Computed values

gaseous BCl2(NHtBu), name: (tert-butylamino)dichloroborane; binary-encounter-Bethe (BEB) theory on G0W0 levels//ωB97X-D3(BJ) (remark: not checked against measurements); total electron ionization cross section at 100 eV: 21.4 Å²; total electron ionization cross section at 200 eV: 16.8 Å²; total electron ionization cross section at 500 eV: 9.76 Å²; total electron ionization cross section at 1000 eV: 5.89 Å²